First-principles data

* SrPtSn3 (I4mm): r²SCAN volume 26.3 Å³/atom
* U3O7F (Amm2): r2SCAN+U free path beyond which half of the heat is carried at 300 K by the Boltzmann equation in r2SCAN+U 23.6 nm, share of the heat-carrying phonons' scattering that is by four-phonon collisions at 300 K by the Boltzmann equation in r2SCAN+U 7.1 %
* ordered Mg0.8Cd0.2Se (I-4), temperature: 600, bands: hse06, carriers: electrons, doping: 19: perturbation theory (r2SCAN) electronic permittivity, as AMSET was given it 4.6
* CaTa2O6 (Pnma): r²SCAN electronic permittivity by r2SCAN 4.55
* Ti4WN4 (I4/m): r²SCAN density 7.68 g/cm³, energy above competing phases 142 meV/atom, cohesive energy 6.68 eV/atom, states at Fermi level 0.25 per eV per atom
* LiYW2O8 (P2/c): Boltzmann equation in the hybrid HSE06 share of the lattice thermal conductivity that is tunnelling between modes in HSE06 at 300 K 20.4 %, ratio of the best direction's lattice thermal conductivity to the worst's at 300 K by the Boltzmann equation in HSE06 2.02, lattice thermal conductivity in its worst direction at 300 K by the Boltzmann equation in HSE06 1.46 W/(m K), mean width of the phonons, as a share of their frequency, in HSE06 at 300 K 3.7 %, mean lattice thermal conductivity at 300 K by the Boltzmann equation in HSE06 2.18 W/(m K)
* Mg3ZnSe4 (I-42m): G0W0@r2SCAN theoretical excess of the least direct gap over the band gap by G0W0, before the exciton 0.00 eV
* Ta4CN (P-3m1), (01-13) surface: r²SCAN surface energy 2.51 J/m2
* FeCoB2 (Pmc21): r2SCAN+DMFT at 600 K with a fixed double counting resistivity's change with a tenth of the assumed scattering rate 38 %, paramagnet's electronic thermal conductivity at 600 K by DMFT 8.2 W/(m K)
* Ni4Nb2O9 (P-3c1): r2SCAN+U free path beyond which half of the heat is carried at 300 K by the Boltzmann equation in r2SCAN+U 55.5 nm, share of the heat-carrying phonons' scattering that is by four-phonon collisions at 300 K by the Boltzmann equation in r2SCAN+U 5.8 %
* In2SnTe (I-42d): r2SCAN with independent particles and HSE06's gap, where absorption reaches 1 per μm photon energy at which absorption reaches 1 per μm 0.64 eV
* Ce3Sn7 (Cmmm): r²SCAN largest atomic moment 0.98 μB, magnetisation 0.00 T, size of the spin polarisation at Fermi level 0.00 %, lead of parallel spins over the best other order -9 meV per magnetic atom
* SrO3 (Aea2): r²SCAN lattice thermal conductivity along a at 300 K by the Boltzmann equation in r2SCAN 2.54 W/(m K), lattice thermal conductivity along b at 300 K by the Boltzmann equation in r2SCAN 2.60 W/(m K), lattice thermal conductivity along c at 300 K by the Boltzmann equation in r2SCAN 2.26 W/(m K), free path beyond which half of the heat is carried at 300 K by the Boltzmann equation in r2SCAN 9.0 nm, mean lattice thermal conductivity with one isotope of each element at 300 K by the Boltzmann equation in r2SCAN 2.47 W/(m K), share of the heat-carrying phonons' scattering that is by four-phonon collisions at 300 K by the Boltzmann equation in r2SCAN 32.4 %
* Y5Mg4Ru4 (I4/m): r²SCAN shear modulus 31 GPa, Young's modulus 83 GPa
* Cu2MgSiSe2S2 (Pmn2_1): r²SCAN bulk modulus 72 GPa
* MgCo2Mn2O8 (Imm2): Boltzmann equation in r2SCAN+U (remark: without scattering by spins) ratio of the best direction's lattice thermal conductivity to the worst's at 300 K by the Boltzmann equation in r2SCAN+U 1.16, lattice thermal conductivity in its worst direction at 300 K by the Boltzmann equation in r2SCAN+U 41.69 W/(m K), mean lattice thermal conductivity in r2SCAN+U at 300 K 44.13 W/(m K)
* Cu2ZrAl (P4/mmm): r²SCAN volume 15.0 Å³/atom
* CaCu3O4 (Pm-3n), temperature: 300: Boltzmann equation in the hybrid HSE06 (remark: without scattering by spins) mean lattice thermal conductivity at 300 K by the Boltzmann equation in HSE06 17.52 W/(m K), lattice thermal conductivity in its worst direction at 300 K by the Boltzmann equation in HSE06 17.52 W/(m K), ratio of the best direction's lattice thermal conductivity to the worst's at 300 K by the Boltzmann equation in HSE06 1.00
* BiMoSbO6 (C2): r2SCAN with the gap of HSE06, with independent particles film's extinction coefficient k at 248 nm 0.54, film's refractive index n at 248 nm 3.02
* Ni2NbGa (P6_3/mmc): r²SCAN formation energy -0.40 eV/atom
* Mn3Ni9Ga4 (Pm-3m): r²SCAN volume 11.8 Å³/atom
* Ru2VSi (Fm-3m): r²SCAN formation energy -0.64 eV/atom
* brannerite-type MgV2O6 (C2/m): r2SCAN+U bulk modulus 60 GPa
* Y4GeTe3 (Cmmm): r2SCAN+rVV10 density 5.95 g/cm³, energy above competing phases 3 meV/atom, cohesive energy 5.15 eV/atom, states at Fermi level 0.37 per eV per atom